Computed values

PBEsol gives alpha-BiBO (C2, #5) a mean nearest-neighbour (NN) distance of boron for a coordination number of 3 of 1.404 Å.